Calculations on Al6N2P3As [P3m1] (at 8 GPa) with r2SCAN meta-GGA yield a change in volume of -6.543 %.
Calculations on HfZrIr2Co2Tl2 [P-4m2, No. 115] with HSE06 hybrid DFT yield a theoretical band gap of 0.00 eV.